1. titanium dioxide [Pca2_1], at 6 GPa: PBEsol (remark: doubtful: it includes the strain energy of another functional's geometry) enthalpy relative to the fluorite phase -199.2 meV/atom